Simulation summary

Task: estimate the optB86b-vdW result for D023 ZrAl3 (space group I4/mmm).
Answer: density of states within about 0.2 eV of the Fermi level 0.269 states/eV per atom

Task: estimate the DFT-PBEsol result for C₄Ta₃Zr (space group Cmmm) (lattice fixed to that of Ta₃TiC₄).
Answer: density of states within about 0.2 eV of the Fermi level 0.288 states/eV per atom

Q: What does DFT-PBE give for CuSn (space group R3̄m)?
A: The density of states within about 0.2 eV of the Fermi level is 0.397 states/eV per atom.

Q: What does revPBE give for TiVSiGe (space group Pmm2)?
A: The density of states within about 0.2 eV of the Fermi level is 0.594 states/eV per atom.

Q: What does DFT-PBE give for RuNi3Ge2Si2 (space group Pm)?
A: The density of states within about 0.2 eV of the Fermi level is 0.276 states/eV per atom.

Q: What does DFT-PBEsol give for CdHg₄InSr₂ (space group R3̄m)?
A: The density of states within about 0.2 eV of the Fermi level is 0.431 states/eV per atom.

Task: estimate the DFT (LDA) result for BrCu₂N (space group C2) (lattice fixed to that of Cu₂NCl).
Answer: density of states within about 0.2 eV of the Fermi level 0.424 states/eV per atom and mean Fermi velocity 4.251 10⁵ m/s

Task: estimate the DFT-PBEsol result for AgBiLi₂ (space group F4̄3m) (+0.5% uniaxial strain parallel to [001]).
Answer: density of states within about 0.2 eV of the Fermi level 0.068 states/eV per atom, energy relative to the unstrained cell 0.009 meV/atom and uniaxial stress, positive in tension 0.054 GPa

Task: estimate the DFT-PBEsol result for Ag₂Sn₂SrZr (space group R3m) ((0001)-plane biaxial strain: +1.6%).
Answer: density of states within about 0.2 eV of the Fermi level 0.198 states/eV per atom, energy relative to the unstrained cell 4.837 meV/atom and mean in-plane stress, positive in tension 1.913 GPa

Task: estimate the DFT-r2SCAN result for AgF (space group Fm-3m) (on the lattice of NaF) (remark: doubtful).
Answer: density of states within about 0.2 eV of the Fermi level 0.156 states/eV per atom

Task: estimate the r2SCAN+rVV10 result for δ-niobium nitride.
Answer: density of states within about 0.2 eV of the Fermi level 0.428 states/eV per atom and mean Fermi velocity 9.073 10⁵ m/s

Task: estimate the PBE+D3 result for In2Ga2P3Bi (space group Cm) (remark: doubtful).
Answer: density of states within about 0.2 eV of the Fermi level 0.078 states/eV per atom

Task: estimate the DFT-PBEsol result for InP (space group P63/mmc).
Answer: density of states within about 0.2 eV of the Fermi level 0.361 states/eV per atom, mean Fermi velocity 6.834 10⁵ m/s and energy relative to the wurtzite structure 245.0 meV/atom

Q: What does PW91 give for AgCuInNi₃ (space group P6̄m2) (P = 10 GPa)?
A: The density of states within about 0.2 eV of the Fermi level is 0.591 states/eV per atom.

Task: estimate the DFT-PBE result for rock-salt ZrS (space group Fm-3m) (remark: doubtful).
Answer: density of states within about 0.2 eV of the Fermi level 0.677 states/eV per atom and mean Fermi velocity 8.012 10⁵ m/s

Task: estimate the SCAN result for rock-salt lanthanum monotelluride (space group Fm3̄m).
Answer: density of states within about 0.2 eV of the Fermi level 0.662 states/eV per atom and mean Fermi velocity 6.819 10⁵ m/s

Task: estimate the DFT-PBE result for sulfur (space group Pm3̄m) (+1% uniaxial strain parallel to [111]).
Answer: density of states within about 0.2 eV of the Fermi level 0.471 states/eV per atom and mean Fermi velocity 14.68 10⁵ m/s

Task: estimate the DFT (LDA) result for MoN₂V (space group P6̄m2) ((0001)-plane biaxial strain: -1%).
Answer: density of states within about 0.2 eV of the Fermi level 0.494 states/eV per atom, energy relative to the unstrained cell 4.075 meV/atom and mean in-plane stress, positive in tension -7.559 GPa

Task: estimate the DFT (LDA) result for AlCoCu (space group F4̄3m).
Answer: density of states within about 0.2 eV of the Fermi level 0.804 states/eV per atom, mean Fermi velocity 3.128 10⁵ m/s and largest spin moment on one atom 0.000 μB

Q: What does PBE+D3(BJ) give for CaCuSnO4 (space group I4mm) (remark: doubtful)?
A: The density of states within about 0.2 eV of the Fermi level is 0.117 states/eV per atom.

Task: estimate the DFT-PBE result for tungsten mononitride (space group P6₃mc) ((0001)-plane biaxial strain: -1.2%).
Answer: density of states within about 0.2 eV of the Fermi level 0.675 states/eV per atom, mean Fermi velocity 3.984 10⁵ m/s, energy relative to the unstrained cell 5.047 meV/atom and mean in-plane stress, positive in tension -5.560 GPa

Q: What does LAK give for NNbTa (space group Cm) ((001)-plane biaxial strain: +1.6%)?
A: The density of states within about 0.2 eV of the Fermi level is 0.339 states/eV per atom.

Task: estimate the DFT-PBE result for CInV₂ (space group P6₃/mmc).
Answer: density of states within about 0.2 eV of the Fermi level 0.669 states/eV per atom

Q: What does DFT-PBEsol give for Mo₃N₄Zr (space group P3̄m1) (P = 9 GPa)?
A: The density of states within about 0.2 eV of the Fermi level is 0.365 states/eV per atom.